{"compound": "TiWO5", "space_group": "Pmc21", "system": "-1% biaxial strain in the (001) plane", "method": "PET-OMAD-S (machine-learned potential)", "E(ε) − E(0) [meV/atom]": 0.453, "mean in-plane stress (negative in compression) [GPa]": -0.455}
{"compound": "Sc₂AlN₃", "space_group": "No. 164", "system": "+1.2% [0001] uniaxial strain", "method": "PBE", "atomic volume [Å3/atom]": 10.6}